Calculated properties

Formula, Space group, System, Method, Remark, Result
spinel tritin tetranitride, -, -, HSE06, -, mean atomic volume 13.0 Å3/atom
tetragonal calcium wolframate (CaWO4), No. 141, -, TASK, -, computed bandgap energy 5.74 eV
tetragonal Ca4Mg, No. 87, "(110) surface plane, film 6.8 angstroms in thickness", rev-vdW-DF2, -, density of electronic states g(E) within roughly 0.2 eV on either side of the Fermi level 1.340 states/eV per atom
orthorhombic palladium phosphide sulfide (PdPS), No. 60, "2D sheet, thickness of 2 layers", HSE06+D3, -, electron affinity χ 4.23 eV
orthorhombic HfWMo2Si8, No. 65, "neutral vacant Si site (next to 4 Mo, 5 Si and 1 W), 24-atom supercell", PBEsol, -, density of electronic states g(E) within roughly 0.4 eV on either side of the Fermi level 0.427 states/eV per atom
Au, Fm-3m, "Rh substituting for Au, 1 in 27", vdW-DF2, doubtful, density of electronic states g(E) within roughly 0.4 eV on either side of the Fermi level 0.287 states/eV per atom
orthorhombic CrMoAg6S8, No. 38, -, PBEsol+DMFT, -, max. long-lived d moment (PM state) 1.893 Bohr magnetons; largest instantaneous d-electron local moment 2.481 Bohr magnetons
rhombohedral HfCoNiSi3, No. 160, "Au-for-Ni substitution, 1 out of 4", PBEsol, -, substitution energy 0.87 eV